Crystal  Space group  System  Theory  Remark  Result
4H-SiC  -  diffusion of the Ge_{Si}-V_{Si} complex, path: the lowest for long-range travel, charge 0  HSE  a rival form or path lies close; the pair may not be bound; not checked against measurements  migration volume (positive if pressure raises the barrier) 10.8 Å³
diamond cubic Si  Fd-3m  O migration by the interstitial mechanism, path: the lowest for long-range travel, charge 0  HSE  the same calculation in r2SCAN missed its lab check  migration volume (positive if pressure raises the barrier) -7.5 Å³; strain derivative of the migration barrier for biaxial strain in the (001) plane (tensile positive), minimum over orientations 25 meV/%; maximum ∂E_m/∂ε_biax over orientations, (001) plane, tensile strain positive 123 meV/%; lower limit over orientations of the slope of hopping barrier versus tensile strain, uniaxial loading along [110] 12 meV/%; maximum strain derivative of the migration barrier over orientations, uniaxial stress along [110] (tensile strain positive) 87 meV/%
AlN  -  interstitial silicon (Si_{i}) diffusion, path: the lowest for long-range travel within one plane, charge +4  HSE  depends on the cell's size; a rival form or path lies close; not checked against measurements  migration volume (positive if pressure raises the barrier) 8.2 Å³; strain derivative of the migration barrier for biaxial strain in the (001) plane (tensile positive) -55 meV/%; lower limit over orientations of the slope of hopping barrier versus tensile strain, uniaxial loading along [100] -22 meV/%; maximum strain derivative of the migration barrier over orientations, uniaxial stress along [100] (tensile strain positive) -15 meV/%
monoclinic HfO2  -  interstitial manganese (Mn_{i}) diffusion, path: the lowest for long-range travel within one plane, charge +3  HSE  a rival form or path lies close; not checked against measurements  migration volume (positive if pressure raises the barrier) 15.5 Å³